Task: estimate the DFT (r2SCAN) result for the (001) surface plane of CuIrCo2Zr8 (space group C222, No. 21) (terminated by 2 Zr over Zr and, on the other side, terminated by Zr over CoCu).
Answer: mean surface energy 1.80 J/m² and mean tensile surface stress averaged over directions 0.8 N/m